Relaxed structures from a DFT study of atomic Cl adsorbed on Al-terminated γ-TiAl(110) precovered with 11.0 Cl per nm²

They can include metastable forms and reference structures, such as a clean host or a free molecule. Learned potentials proposed many of the starting structures, and made any amorphous part.

A slab (Al48Cl15Ti36), relaxed in rev-vdW-DF2 with the first 48 atoms held:
99
Lattice="12.1905 0 0 -4.0635 11.2331 0 0 0 25" pbc="T T F"
Al 0 1.404 6
Al 4.064 1.404 6
Al 8.127 1.404 6
Al 0 4.212 6
Al 4.064 4.212 6
Al 8.127 4.212 6
Al 0 7.021 6
Al 4.064 7.021 6
Al 8.127 7.021 6
Al 0 9.829 6
Al 4.064 9.829 6
Al 8.127 9.829 6
Ti 2.032 0 7.404
Ti 6.095 0 7.404
Ti 10.159 0 7.404
Ti 2.032 2.808 7.404
Ti 6.095 2.808 7.404
Ti 10.159 2.808 7.404
Ti -2.032 5.617 7.404
Ti 2.032 5.617 7.404
Ti 6.095 5.617 7.404
Ti -2.032 8.425 7.404
Ti 2.032 8.425 7.404
Ti 6.095 8.425 7.404
Al 0 1.404 8.808
Al 4.064 1.404 8.808
Al 8.127 1.404 8.808
Al 0 4.212 8.808
Al 4.064 4.212 8.808
Al 8.127 4.212 8.808
Al 0 7.021 8.808
Al 4.064 7.021 8.808
Al 8.127 7.021 8.808
Al 0 9.829 8.808
Al 4.064 9.829 8.808
Al 8.127 9.829 8.808
Ti 2.032 0 10.212
Ti 6.095 0 10.212
Ti 10.159 0 10.212
Ti 2.032 2.808 10.212
Ti 6.095 2.808 10.212
Ti 10.159 2.808 10.212
Ti -2.032 5.617 10.212
Ti 2.032 5.617 10.212
Ti 6.095 5.617 10.212
Ti -2.032 8.425 10.212
Ti 2.032 8.425 10.212
Ti 6.095 8.425 10.212
Al -0.009 1.36 11.592
Al 8.139 1.444 11.616
Al -0.004 4.213 11.608
Al 4.059 4.192 11.624
Al 8.168 4.259 11.647
Al 0.017 7.045 11.624
Al 4.043 6.965 11.62
Al 0.003 9.843 11.626
Al 4.039 9.815 11.595
Al 4.062 1.455 11.677
Al 8.141 7.029 11.717
Al 8.108 9.785 11.713
Ti 6.14 0.084 12.899
Ti -1.932 5.622 12.923
Ti 10.19 2.819 13.02
Ti 1.954 5.611 13.035
Ti 2.035 8.41 12.989
Ti 5.993 11.148 12.95
Ti -1.972 11.222 13.037
Ti 1.878 2.799 13.062
Ti 6.243 2.938 13.055
Ti 6.136 5.628 13.119
Ti 5.927 8.323 13.087
Ti -1.97 8.429 13.064
Al -0.154 1.171 14.297
Al 3.965 4.206 14.262
Al 0.334 9.939 14.414
Al 3.943 6.949 14.466
Al 4.021 9.84 14.473
Al 8.905 4.067 14.832
Al 9.051 1.295 14.917
Al 3.507 1.44 14.924
Cl 6.079 1.398 14.914
Al 7.142 9.914 14.873
Cl -1.617 6.85 14.95
Al 0.875 7.389 15.107
Cl -2.668 9.773 15.069
Cl 6.744 4.449 15.241
Cl 1.21 4.505 15.191
Al -0.787 3.464 15.338
Al 6.374 7.52 15.836
Cl 3.882 3.224 16.428
Cl 3.215 9.767 16.499
Cl -0.145 10.979 16.507
Cl 0.114 1.711 16.61
Cl 4.459 6.713 16.795
Cl 10.167 4.411 16.928
Cl 8.633 1.511 17.013
Cl 6.637 9.669 17.036
Cl 7.921 6.715 17.095
Cl 0.803 7.176 17.224

A slab (Al48Cl15Ti36), relaxed in rev-vdW-DF2 with the first 48 atoms held:
99
Lattice="12.1905 0 0 -4.0635 11.2331 0 0 0 25" pbc="T T F"
Al 0 1.404 6
Al 4.064 1.404 6
Al 8.127 1.404 6
Al 0 4.212 6
Al 4.064 4.212 6
Al 8.127 4.212 6
Al 0 7.021 6
Al 4.064 7.021 6
Al 8.127 7.021 6
Al 0 9.829 6
Al 4.064 9.829 6
Al 8.127 9.829 6
Ti 2.032 0 7.404
Ti 6.095 0 7.404
Ti 10.159 0 7.404
Ti 2.032 2.808 7.404
Ti 6.095 2.808 7.404
Ti 10.159 2.808 7.404
Ti -2.032 5.617 7.404
Ti 2.032 5.617 7.404
Ti 6.095 5.617 7.404
Ti -2.032 8.425 7.404
Ti 2.032 8.425 7.404
Ti 6.095 8.425 7.404
Al 0 1.404 8.808
Al 4.064 1.404 8.808
Al 8.127 1.404 8.808
Al 0 4.212 8.808
Al 4.064 4.212 8.808
Al 8.127 4.212 8.808
Al 0 7.021 8.808
Al 4.064 7.021 8.808
Al 8.127 7.021 8.808
Al 0 9.829 8.808
Al 4.064 9.829 8.808
Al 8.127 9.829 8.808
Ti 2.032 0 10.212
Ti 6.095 0 10.212
Ti 10.159 0 10.212
Ti 2.032 2.808 10.212
Ti 6.095 2.808 10.212
Ti 10.159 2.808 10.212
Ti -2.032 5.617 10.212
Ti 2.032 5.617 10.212
Ti 6.095 5.617 10.212
Ti -2.032 8.425 10.212
Ti 2.032 8.425 10.212
Ti 6.095 8.425 10.212
Al 4.057 1.336 11.621
Al 0.01 1.468 11.606
Al 4.087 4.204 11.569
Al 4.105 7.019 11.58
Al 8.115 9.839 11.6
Al 4.083 9.895 11.612
Al 8.098 1.395 11.688
Al -0.005 4.23 11.719
Al 8.095 4.192 11.663
Al 0.017 7.018 11.708
Al 8.127 6.995 11.651
Al -0.045 9.763 11.652
Ti 2.175 2.824 12.929
Ti 10.276 0.11 13.028
Ti 6 2.745 12.986
Ti 10.067 2.824 13.023
Ti 2.158 5.634 13.016
Ti 6.082 5.588 13.042
Ti 10.111 5.6 13.017
Ti -2.154 8.44 13.018
Ti 2.216 8.427 13.003
Ti 6.138 8.439 12.973
Ti 1.879 11.103 13.028
Ti -2.117 11.174 13.039
Al 0.113 1.444 14.341
Al 4.303 9.85 14.318
Al 4.145 4.187 14.386
Al 4.108 7.023 14.434
Al 7.917 9.837 14.506
Al 3.618 1.386 14.61
Al 0.764 6.955 14.794
Cl -1.567 7.11 14.949
Cl 6.044 1.27 14.983
Cl 9.713 4.135 15.032
Al 7.208 4.404 15.08
Cl 1.231 9.307 15.09
Al 6.8 7.167 15.263
Al 1.696 4.475 15.444
Al 9.67 0.751 15.551
Al -1.814 10.315 15.847
Cl 0.423 2.804 16.28
Cl 4.09 10.412 16.505
Cl 4.81 7.205 16.628
Cl 3.574 4.166 16.715
Cl 3.315 0.921 16.831
Cl 8.212 10.428 16.807
Cl 0.887 6.166 16.926
Cl 8.126 6.952 16.946
Cl 6.969 3.648 17.056
Cl 9.849 1.746 17.423
Cl -1.071 8.998 17.394

A slab (Al48Cl15Ti36), relaxed in rev-vdW-DF2 with the first 48 atoms held:
99
Lattice="12.1905 0 0 -4.0635 11.2331 0 0 0 25" pbc="T T F"
Al 0 1.404 6
Al 4.064 1.404 6
Al 8.127 1.404 6
Al 0 4.212 6
Al 4.064 4.212 6
Al 8.127 4.212 6
Al 0 7.021 6
Al 4.064 7.021 6
Al 8.127 7.021 6
Al 0 9.829 6
Al 4.064 9.829 6
Al 8.127 9.829 6
Ti 2.032 0 7.404
Ti 6.095 0 7.404
Ti 10.159 0 7.404
Ti 2.032 2.808 7.404
Ti 6.095 2.808 7.404
Ti 10.159 2.808 7.404
Ti -2.032 5.617 7.404
Ti 2.032 5.617 7.404
Ti 6.095 5.617 7.404
Ti -2.032 8.425 7.404
Ti 2.032 8.425 7.404
Ti 6.095 8.425 7.404
Al 0 1.404 8.808
Al 4.064 1.404 8.808
Al 8.127 1.404 8.808
Al 0 4.212 8.808
Al 4.064 4.212 8.808
Al 8.127 4.212 8.808
Al 0 7.021 8.808
Al 4.064 7.021 8.808
Al 8.127 7.021 8.808
Al 0 9.829 8.808
Al 4.064 9.829 8.808
Al 8.127 9.829 8.808
Ti 2.032 0 10.212
Ti 6.095 0 10.212
Ti 10.159 0 10.212
Ti 2.032 2.808 10.212
Ti 6.095 2.808 10.212
Ti 10.159 2.808 10.212
Ti -2.032 5.617 10.212
Ti 2.032 5.617 10.212
Ti 6.095 5.617 10.212
Ti -2.032 8.425 10.212
Ti 2.032 8.425 10.212
Ti 6.095 8.425 10.212
Al -0.014 1.346 11.613
Al 4.031 1.393 11.633
Al 8.14 1.43 11.62
Al 0.002 4.242 11.601
Al 8.164 4.161 11.629
Al 0.005 7.042 11.617
Al 8.157 7.041 11.578
Al -0.003 9.832 11.584
Al 4.078 9.825 11.627
Al 8.107 9.816 11.645
Al 4.028 4.253 11.667
Al 4.042 7.002 11.669
Ti -2.001 5.633 12.933
Ti 6.093 8.345 12.946
Ti 6.118 0.025 13.005
Ti 1.929 2.79 12.951
Ti 6.312 5.608 12.998
Ti -1.984 8.416 12.998
Ti 2.052 8.483 13.024
Ti -2.025 11.177 12.977
Ti 5.863 2.813 13.143
Ti 10.365 2.78 13.065
Ti 1.954 5.723 13.121
Ti 6.076 11.23 13.054
Al 8.089 1.487 14.271
Al 8.066 4.119 14.331
Al -0.023 9.869 14.336
Al 8.153 7.034 14.4
Al 4.284 6.838 14.464
Al 3.478 1.421 14.577
Al 0.412 4.232 14.608
Al 3.289 4.131 14.81
Al -0.576 7.069 14.823
Al 3.64 9.918 14.79
Cl 6.042 9.607 14.973
Cl 10.639 1.303 15.085
Al 0.738 1.6 15.054
Cl 5.596 4.388 15.086
Cl 10.241 4.369 15.067
Cl 1.781 7.305 15.126
Cl 5.619 1.201 15.174
Al -2.435 9.474 15.478
Cl 8.045 2.668 16.336
Cl 4.578 6.989 16.621
Cl 8.431 7.912 16.592
Cl 3.44 2.777 16.712
Cl 0.345 3.267 16.74
Cl -0.346 9.843 16.658
Cl -3.296 11.202 16.75
Cl -0.666 6.529 16.944
Cl 3.403 10.258 16.903

A slab (Al48Cl15Ti36), relaxed in rev-vdW-DF2 with the first 48 atoms held:
99
Lattice="12.1905 0 0 -4.0635 11.2331 0 0 0 25" pbc="T T F"
Al 0 1.404 6
Al 4.064 1.404 6
Al 8.127 1.404 6
Al 0 4.212 6
Al 4.064 4.212 6
Al 8.127 4.212 6
Al 0 7.021 6
Al 4.064 7.021 6
Al 8.127 7.021 6
Al 0 9.829 6
Al 4.064 9.829 6
Al 8.127 9.829 6
Ti 2.032 0 7.404
Ti 6.095 0 7.404
Ti 10.159 0 7.404
Ti 2.032 2.808 7.404
Ti 6.095 2.808 7.404
Ti 10.159 2.808 7.404
Ti -2.032 5.617 7.404
Ti 2.032 5.617 7.404
Ti 6.095 5.617 7.404
Ti -2.032 8.425 7.404
Ti 2.032 8.425 7.404
Ti 6.095 8.425 7.404
Al 0 1.404 8.808
Al 4.064 1.404 8.808
Al 8.127 1.404 8.808
Al 0 4.212 8.808
Al 4.064 4.212 8.808
Al 8.127 4.212 8.808
Al 0 7.021 8.808
Al 4.064 7.021 8.808
Al 8.127 7.021 8.808
Al 0 9.829 8.808
Al 4.064 9.829 8.808
Al 8.127 9.829 8.808
Ti 2.032 0 10.212
Ti 6.095 0 10.212
Ti 10.159 0 10.212
Ti 2.032 2.808 10.212
Ti 6.095 2.808 10.212
Ti 10.159 2.808 10.212
Ti -2.032 5.617 10.212
Ti 2.032 5.617 10.212
Ti 6.095 5.617 10.212
Ti -2.032 8.425 10.212
Ti 2.032 8.425 10.212
Ti 6.095 8.425 10.212
Al 4.025 1.406 11.626
Al 8.161 1.398 11.605
Al -0.022 1.453 11.628
Al 8.142 4.224 11.614
Al 4.041 7.005 11.637
Al 8.142 6.955 11.567
Al 4.08 9.802 11.597
Al 8.139 9.827 11.564
Al 0.01 4.229 11.668
Al 4.016 4.17 11.695
Al 0.024 7.056 11.658
Al 0.008 9.899 11.685
Ti 6.181 2.716 12.886
Ti -1.964 5.651 12.936
Ti 6.212 8.277 12.922
Ti -2.084 8.474 12.946
Ti 6.138 11.184 12.879
Ti 6.018 5.567 12.999
Ti 2.044 8.526 12.975
Ti 1.826 0.085 13.104
Ti 1.892 2.783 13.149
Ti 10.072 2.841 13.093
Ti 2.031 5.663 13.079
Ti 6.377 0.028 13.241
Al 4.172 1.312 14.259
Al 8.17 7.01 14.348
Al 4.498 9.748 14.361
Al 7.905 9.726 14.485
Al -0.272 9.846 14.469
Al -0.529 4.268 14.634
Al 11.546 1.345 14.68
Al 8.852 1.265 14.846
Cl 6.622 4.022 14.847
Al 4.306 4.307 14.896
Al -0.922 7.099 14.926
Al 4.808 7.097 14.985
Cl 2.252 7.3 14.99
Cl 1.855 4.279 15.188
Cl 1.482 1.185 15.364
Cl 6.899 0.522 15.694
Al 9.219 3.83 15.872
Cl 4.239 2.459 16.289
Cl 8.531 6.037 16.401
Cl 4.591 8.939 16.506
Cl 0.047 10.408 16.549
Cl 10.371 0.761 16.63
Cl 8.388 9.388 16.582
Cl 4.551 5.676 16.814
Cl -0.877 3.958 16.917
Cl -0.376 7.186 16.985
Cl 8.102 3.043 17.57

A slab (Al48Cl15Ti36), relaxed in rev-vdW-DF2 with the first 48 atoms held:
99
Lattice="12.1905 0 0 -4.0635 11.2331 0 0 0 25" pbc="T T F"
Al 0 1.404 6
Al 4.064 1.404 6
Al 8.127 1.404 6
Al 0 4.212 6
Al 4.064 4.212 6
Al 8.127 4.212 6
Al 0 7.021 6
Al 4.064 7.021 6
Al 8.127 7.021 6
Al 0 9.829 6
Al 4.064 9.829 6
Al 8.127 9.829 6
Ti 2.032 0 7.404
Ti 6.095 0 7.404
Ti 10.159 0 7.404
Ti 2.032 2.808 7.404
Ti 6.095 2.808 7.404
Ti 10.159 2.808 7.404
Ti -2.032 5.617 7.404
Ti 2.032 5.617 7.404
Ti 6.095 5.617 7.404
Ti -2.032 8.425 7.404
Ti 2.032 8.425 7.404
Ti 6.095 8.425 7.404
Al 0 1.404 8.808
Al 4.064 1.404 8.808
Al 8.127 1.404 8.808
Al 0 4.212 8.808
Al 4.064 4.212 8.808
Al 8.127 4.212 8.808
Al 0 7.021 8.808
Al 4.064 7.021 8.808
Al 8.127 7.021 8.808
Al 0 9.829 8.808
Al 4.064 9.829 8.808
Al 8.127 9.829 8.808
Ti 2.032 0 10.212
Ti 6.095 0 10.212
Ti 10.159 0 10.212
Ti 2.032 2.808 10.212
Ti 6.095 2.808 10.212
Ti 10.159 2.808 10.212
Ti -2.032 5.617 10.212
Ti 2.032 5.617 10.212
Ti 6.095 5.617 10.212
Ti -2.032 8.425 10.212
Ti 2.032 8.425 10.212
Ti 6.095 8.425 10.212
Al 8.1 1.391 11.626
Al 4.12 1.458 11.603
Al -0.026 4.212 11.607
Al 4.081 4.197 11.598
Al 8.134 4.198 11.573
Al 4.077 7.033 11.614
Al 8.106 7.096 11.626
Al 0.027 9.745 11.584
Al 8.14 9.874 11.62
Al -0.031 1.383 11.699
Al -0.026 7.018 11.66
Al 4.042 9.824 11.667
Ti 2.322 0.032 12.941
Ti 2.014 2.86 12.937
Ti 6.133 5.58 12.865
Ti 6.182 2.765 13.021
Ti 2.045 5.553 12.971
Ti 10.109 5.676 12.959
Ti 1.925 11.118 13.001
Ti 9.962 0.126 13.146
Ti 10.091 2.811 13.079
Ti 2.061 8.339 13.076
Ti 6.156 8.546 13.071
Ti -2.096 8.52 13.159
Al 8.122 10.254 14.208
Al -0.177 4.321 14.34
Al 8.091 4.36 14.338
Al 4.232 7.049 14.307
Al -0.018 9.661 14.415
Al 4.092 4.173 14.458
Al 8.186 7.045 14.528
Cl 1.645 1.381 14.884
Cl 6.304 1.282 15.032
Al -0.824 6.962 15.012
Al 3.962 0.996 15.123
Cl 1.581 6.707 15.058
Al 8.699 1.974 15.181
Al 11.419 1.795 15.322
Al 2.94 9.379 15.274
Cl 4.824 10.809 15.33
Cl 6.335 8.219 15.531
Cl -2.963 9.034 15.782
Cl 4.401 5.811 16.209
Cl 8.163 5.625 16.351
Cl 3.958 2.744 16.515
Cl 0.02 3.681 16.542
Cl -0.126 10.587 16.682
Cl 11.585 0.415 16.996
Cl -0.855 7.028 17.163
Cl 8.557 2.318 17.288
Cl 2.895 9.08 17.377

A slab (Al48Cl15Ti36), relaxed in rev-vdW-DF2 with the first 48 atoms held:
99
Lattice="12.1905 0 0 -4.0635 11.2331 0 0 0 25" pbc="T T F"
Al 0 1.404 6
Al 4.064 1.404 6
Al 8.127 1.404 6
Al 0 4.212 6
Al 4.064 4.212 6
Al 8.127 4.212 6
Al 0 7.021 6
Al 4.064 7.021 6
Al 8.127 7.021 6
Al 0 9.829 6
Al 4.064 9.829 6
Al 8.127 9.829 6
Ti 2.032 0 7.404
Ti 6.095 0 7.404
Ti 10.159 0 7.404
Ti 2.032 2.808 7.404
Ti 6.095 2.808 7.404
Ti 10.159 2.808 7.404
Ti -2.032 5.617 7.404
Ti 2.032 5.617 7.404
Ti 6.095 5.617 7.404
Ti -2.032 8.425 7.404
Ti 2.032 8.425 7.404
Ti 6.095 8.425 7.404
Al 0 1.404 8.808
Al 4.064 1.404 8.808
Al 8.127 1.404 8.808
Al 0 4.212 8.808
Al 4.064 4.212 8.808
Al 8.127 4.212 8.808
Al 0 7.021 8.808
Al 4.064 7.021 8.808
Al 8.127 7.021 8.808
Al 0 9.829 8.808
Al 4.064 9.829 8.808
Al 8.127 9.829 8.808
Ti 2.032 0 10.212
Ti 6.095 0 10.212
Ti 10.159 0 10.212
Ti 2.032 2.808 10.212
Ti 6.095 2.808 10.212
Ti 10.159 2.808 10.212
Ti -2.032 5.617 10.212
Ti 2.032 5.617 10.212
Ti 6.095 5.617 10.212
Ti -2.032 8.425 10.212
Ti 2.032 8.425 10.212
Ti 6.095 8.425 10.212
Al 0.021 1.421 11.606
Al 4.048 1.356 11.627
Al 4.068 4.212 11.61
Al 8.109 4.162 11.614
Al 0.031 4.275 11.597
Al 8.106 7.015 11.629
Al 4.076 7.066 11.618
Al 8.121 9.811 11.575
Al 8.127 1.391 11.689
Al 0.003 7.032 11.673
Al -0.006 9.803 11.673
Al 4.062 9.845 11.664
Ti 10.259 2.86 12.939
Ti 10.104 5.592 12.932
Ti 10.253 0.029 12.986
Ti 2.039 2.83 12.962
Ti 6.092 5.583 12.959
Ti 2.129 5.715 13.036
Ti -2.11 8.42 12.994
Ti 6.14 8.48 13.029
Ti -2.139 11.161 12.976
Ti 2.02 11.208 13.01
Ti 6.026 2.716 13.084
Ti 2.042 8.389 13.052
Al 0.127 4.236 14.337
Al 8.011 4.189 14.336
Al 3.941 1.398 14.414
Al 4.02 4.112 14.393
Al 8.022 9.827 14.461
Al 4.234 6.896 14.579
Al 0.582 1.478 14.797
Cl 10.29 1.556 14.907
Cl -2.242 6.878 14.916
Al 7.48 6.96 14.86
Al 4.54 10.288 14.877
Cl 2.066 9.852 14.99
Al -1.55 9.957 15.438
Al 6.732 2.205 15.789
Al 1.321 6.851 15.806
Cl 4.741 8.503 16.248
Cl 4.357 5.238 16.319
Cl 3.607 0.42 16.491
Cl 8.503 3.704 16.491
Cl -0.001 5.071 16.465
Cl -0.309 8.473 16.621
Cl 8.025 0.4 16.675
Cl -3.442 9.764 16.727
Cl 0.596 1.873 16.92
Cl 7.416 6.768 17.002
Cl 5.622 2.51 17.601
Cl 2.228 7.141 17.739

A slab (Al48Cl16Ti36), relaxed in rev-vdW-DF2 with the first 48 atoms held:
100
Lattice="12.1905 0 0 -4.0635 11.2331 0 0 0 25" pbc="T T F"
Al 0 1.404 6
Al 4.064 1.404 6
Al 8.127 1.404 6
Al 0 4.212 6
Al 4.064 4.212 6
Al 8.127 4.212 6
Al 0 7.021 6
Al 4.064 7.021 6
Al 8.127 7.021 6
Al 0 9.829 6
Al 4.064 9.829 6
Al 8.127 9.829 6
Ti 2.032 0 7.404
Ti 6.095 0 7.404
Ti 10.159 0 7.404
Ti 2.032 2.808 7.404
Ti 6.095 2.808 7.404
Ti 10.159 2.808 7.404
Ti -2.032 5.617 7.404
Ti 2.032 5.617 7.404
Ti 6.095 5.617 7.404
Ti -2.032 8.425 7.404
Ti 2.032 8.425 7.404
Ti 6.095 8.425 7.404
Al 0 1.404 8.808
Al 4.064 1.404 8.808
Al 8.127 1.404 8.808
Al 0 4.212 8.808
Al 4.064 4.212 8.808
Al 8.127 4.212 8.808
Al 0 7.021 8.808
Al 4.064 7.021 8.808
Al 8.127 7.021 8.808
Al 0 9.829 8.808
Al 4.064 9.829 8.808
Al 8.127 9.829 8.808
Ti 2.032 0 10.212
Ti 6.095 0 10.212
Ti 10.159 0 10.212
Ti 2.032 2.808 10.212
Ti 6.095 2.808 10.212
Ti 10.159 2.808 10.212
Ti -2.032 5.617 10.212
Ti 2.032 5.617 10.212
Ti 6.095 5.617 10.212
Ti -2.032 8.425 10.212
Ti 2.032 8.425 10.212
Ti 6.095 8.425 10.212
Al 0.004 1.376 11.617
Al 8.141 1.411 11.619
Al -0.031 4.212 11.622
Al 8.148 4.226 11.617
Al 0.014 7.028 11.619
Al 4.068 6.992 11.617
Al 0.021 9.842 11.617
Al 4.033 9.828 11.622
Al 4.066 1.438 11.682
Al 4.065 4.194 11.696
Al 8.13 7.055 11.681
Al 8.128 9.811 11.695
Ti 1.954 5.588 12.872
Ti 6.018 11.205 12.872
Ti 6.089 0.033 13.008
Ti 1.931 2.809 13.001
Ti -2.04 5.649 13.008
Ti 6.117 5.582 12.992
Ti 5.995 8.425 13.002
Ti -2.011 11.198 12.991
Ti 6.2 2.84 13.082
Ti 10.184 2.813 13.052
Ti 2.057 8.43 13.052
Ti -1.927 8.457 13.081
Al -0.275 1.234 14.357
Al 3.787 6.85 14.357
Al 0.18 9.919 14.449
Al 8.308 4.303 14.451
Al 4.486 1.482 14.629
Al 8.547 7.1 14.628
Cl 1.584 4.402 14.943
Cl 5.649 10.019 14.944
Cl 7.05 1.161 15.01
Cl 2.25 1.448 15.049
Al -0.796 3.967 15.003
Cl -1.08 6.778 15.01
Al 3.268 9.584 15.003
Cl 6.312 7.064 15.051
Al 9.317 1.82 15.259
Al 1.188 7.435 15.258
Al 5.537 3.938 15.501
Al -2.592 9.556 15.5
Cl 4.135 5.55 16.387
Cl -3.991 11.17 16.387
Cl 7.46 4.332 16.737
Cl -0.668 9.948 16.736
Cl 4.692 2.265 16.905
Cl 8.752 7.885 16.904
Cl -0.925 4.172 17.123
Cl 3.139 9.788 17.123
Cl 9.384 1.32 17.318
Cl 1.256 6.937 17.317

A slab (Al48Cl16Ti36), relaxed in rev-vdW-DF2 with the first 48 atoms held:
100
Lattice="12.1905 0 0 -4.0635 11.2331 0 0 0 25" pbc="T T F"
Al 0 1.404 6
Al 4.064 1.404 6
Al 8.127 1.404 6
Al 0 4.212 6
Al 4.064 4.212 6
Al 8.127 4.212 6
Al 0 7.021 6
Al 4.064 7.021 6
Al 8.127 7.021 6
Al 0 9.829 6
Al 4.064 9.829 6
Al 8.127 9.829 6
Ti 2.032 0 7.404
Ti 6.095 0 7.404
Ti 10.159 0 7.404
Ti 2.032 2.808 7.404
Ti 6.095 2.808 7.404
Ti 10.159 2.808 7.404
Ti -2.032 5.617 7.404
Ti 2.032 5.617 7.404
Ti 6.095 5.617 7.404
Ti -2.032 8.425 7.404
Ti 2.032 8.425 7.404
Ti 6.095 8.425 7.404
Al 0 1.404 8.808
Al 4.064 1.404 8.808
Al 8.127 1.404 8.808
Al 0 4.212 8.808
Al 4.064 4.212 8.808
Al 8.127 4.212 8.808
Al 0 7.021 8.808
Al 4.064 7.021 8.808
Al 8.127 7.021 8.808
Al 0 9.829 8.808
Al 4.064 9.829 8.808
Al 8.127 9.829 8.808
Ti 2.032 0 10.212
Ti 6.095 0 10.212
Ti 10.159 0 10.212
Ti 2.032 2.808 10.212
Ti 6.095 2.808 10.212
Ti 10.159 2.808 10.212
Ti -2.032 5.617 10.212
Ti 2.032 5.617 10.212
Ti 6.095 5.617 10.212
Ti -2.032 8.425 10.212
Ti 2.032 8.425 10.212
Ti 6.095 8.425 10.212
Al 4.047 1.413 11.608
Al 8.12 1.425 11.631
Al -0.017 4.205 11.616
Al 4.065 4.214 11.588
Al -0.002 7.022 11.583
Al 4.073 7.031 11.58
Al 8.154 7.064 11.616
Al 4.062 9.841 11.609
Al -0.022 9.857 11.642
Al 0.019 1.372 11.736
Al 8.111 4.197 11.676
Al 8.16 9.85 11.704
Ti 2.057 5.634 12.827
Ti 2.013 2.911 12.936
Ti -2.029 5.645 12.923
Ti 6.059 5.654 12.902
Ti 6.077 0.025 12.984
Ti 5.948 2.787 13.033
Ti 2.093 8.442 12.969
Ti 6.073 8.413 12.953
Ti 10.189 2.774 13.056
Ti -1.991 8.398 13.118
Ti 5.992 11.199 13.056
Ti 2.241 0.147 13.342
Al 0.167 6.993 14.282
Al 7.986 1.412 14.397
Al 7.924 6.864 14.353
Al 3.892 7.075 14.45
Al 8.414 10.056 14.381
Al 0.146 9.714 14.451
Al 0.511 1.661 14.682
Al 8.017 4.148 14.904
Cl 5.684 4.36 14.877
Al 3.257 9.777 14.915
Cl 10.358 4.39 14.955
Cl 5.513 1.292 15.07
Cl 10.45 1.302 15.098
Cl 6.289 9.541 15.132
Al 3.32 2.204 15.23
Al 1.49 4.456 15.293
Cl -2.818 8.171 15.591
Al -1.689 10.899 16.211
Cl 8.012 2.469 16.536
Cl 0.424 6.175 16.461
Cl 4.438 7.125 16.547
Cl 3.274 4.199 16.65
Cl 7.862 5.726 16.561
Cl 0.393 2.832 16.703
Cl -0.015 9.435 16.819
Cl 3.5 10.358 16.965
Cl 3.394 1.278 17.424
Cl -3.413 10.62 17.517

A slab (Al48Cl16Ti36), relaxed in rev-vdW-DF2 with the first 48 atoms held:
100
Lattice="12.1905 0 0 -4.0635 11.2331 0 0 0 25" pbc="T T F"
Al 0 1.404 6
Al 4.064 1.404 6
Al 8.127 1.404 6
Al 0 4.212 6
Al 4.064 4.212 6
Al 8.127 4.212 6
Al 0 7.021 6
Al 4.064 7.021 6
Al 8.127 7.021 6
Al 0 9.829 6
Al 4.064 9.829 6
Al 8.127 9.829 6
Ti 2.032 0 7.404
Ti 6.095 0 7.404
Ti 10.159 0 7.404
Ti 2.032 2.808 7.404
Ti 6.095 2.808 7.404
Ti 10.159 2.808 7.404
Ti -2.032 5.617 7.404
Ti 2.032 5.617 7.404
Ti 6.095 5.617 7.404
Ti -2.032 8.425 7.404
Ti 2.032 8.425 7.404
Ti 6.095 8.425 7.404
Al 0 1.404 8.808
Al 4.064 1.404 8.808
Al 8.127 1.404 8.808
Al 0 4.212 8.808
Al 4.064 4.212 8.808
Al 8.127 4.212 8.808
Al 0 7.021 8.808
Al 4.064 7.021 8.808
Al 8.127 7.021 8.808
Al 0 9.829 8.808
Al 4.064 9.829 8.808
Al 8.127 9.829 8.808
Ti 2.032 0 10.212
Ti 6.095 0 10.212
Ti 10.159 0 10.212
Ti 2.032 2.808 10.212
Ti 6.095 2.808 10.212
Ti 10.159 2.808 10.212
Ti -2.032 5.617 10.212
Ti 2.032 5.617 10.212
Ti 6.095 5.617 10.212
Ti -2.032 8.425 10.212
Ti 2.032 8.425 10.212
Ti 6.095 8.425 10.212
Al 4.064 1.392 11.628
Al 4.06 4.216 11.638
Al 8.135 4.189 11.641
Al 4.056 7.043 11.631
Al 8.152 7.039 11.557
Al 0.006 9.825 11.594
Al 4.076 9.819 11.643
Al 8.109 9.86 11.631
Al -0.022 1.416 11.685
Al 8.13 1.418 11.65
Al 0.02 4.213 11.69
Al -0.006 6.99 11.661
Ti 6.169 5.726 12.889
Ti -2.077 11.226 12.917
Ti 2.051 11.182 12.946
Ti 6.013 2.831 12.964
Ti 2.093 5.612 13.028
Ti 10.107 5.623 12.956
Ti -2.025 8.413 12.97
Ti 6.169 8.428 12.964
Ti 10.106 0.007 13.138
Ti 2.072 2.784 13.102
Ti 10.188 2.819 13.132
Ti 2.017 8.396 13.068
Al -0.102 9.869 14.326
Al 4.171 7.022 14.419
Al 8.2 7.089 14.373
Al 8.059 1.461 14.45
Al 0.496 1.273 14.608
Al 3.664 4.167 14.657
Cl 5.742 1.345 14.878
Al 8.343 4.278 14.889
Cl 6.006 4.413 14.899
Al -3.172 9.75 14.902
Al 3.441 9.784 14.891
Cl 1.408 6.917 15.018
Cl 5.886 9.604 15.023
Al 0.974 3.961 15.145
Cl -1.445 4.47 15.075
Al -1.002 7.406 15.088
Cl 10.535 1.359 15.271
Al 2.981 1.539 15.501
Cl 8.162 6.018 16.458
Cl -0.26 10.811 16.467
Cl 8.119 2.653 16.568
Cl 4.402 6.817 16.579
Cl 3.961 3.137 16.847
Cl 1.126 1.335 16.908
Cl 8.412 9.426 16.934
Cl 3.3 10.318 16.972
Cl 0.961 4.596 17.186
Cl -0.974 7.401 17.21
